r2SCAN predicts that Ca2GeS4 (space group P21/m) (+2.4% uniaxial strain along [001]) has a calculated minimum direct energy gap of 2.712 eV.
PBEsol gives Hf2ZrTiN4 (space group C2/m) (-1% uniaxial strain along [100]) a cell volume per atom of 11.0 Å³ per atom.